Simulation summary

| formula | space group | functional | average of the 3 shortest interatomic distances from the Al site [Å] |
|---|---|---|---|
| monoclinic AlTlCaN2 | Cm | PBEsol | 1.989 |